Computed values

* amorphous indium-zinc oxide (1:2 In:Zn), Zn atom (bonded to 4 O; to 5 O without the defect; 2.81 Å from the defect) at interstitial H (charge -1; as H on metal; nearest metals Zn at 1.8 Å, In at 1.9 Å, In at 2.3 Å, Zn at 2.8 Å and Zn at 3.2 Å): r²SCAN (remark: such values missed their lab check; a learned potential made the glass; usually not the lowest form at this charge; includes a lasting rearrangement of the glass) zinc-67 quadrupolar coupling C_Q -18.6 MHz, EFG asymmetry parameter η 0.57
* amorphous gallium-zinc oxide (1:5 Ga:Zn), Zn atom (bonded to 4 O; 3.03 Å from the defect) at an O vacancy holding one H (charge +1; as H on metal; the missing O was bonded to 4 Zn; nearest metals Zn at 1.8 Å, Zn at 1.9 Å, Zn at 2.6 Å, Zn at 2.7 Å and Zn at 3.1 Å): HSE06 on r²SCAN geometries (remark: such values missed their lab check; a learned potential made the glass) zinc-67 quadrupolar coupling C_Q 22.7 MHz
* amorphous gallium-zinc oxide (1:2 Ga:Zn), Zn atom (bonded to 4 O; 3.97 Å from the defect) at an O vacancy holding one H (charge -1; as H on metal; the missing O was bonded to 1 Ga and 2 Zn; nearest metals Zn at 1.3 Å, Zn at 2.0 Å, Ga at 2.7 Å, Ga at 3.2 Å and Ga at 3.4 Å): HSE06 on r²SCAN geometries (remark: such values missed their lab check; a learned potential made the glass; metals trap two of the electrons, and in HSE06 such forms are almost never as stable as charge +1) zinc-67 quadrupolar coupling C_Q 22.0 MHz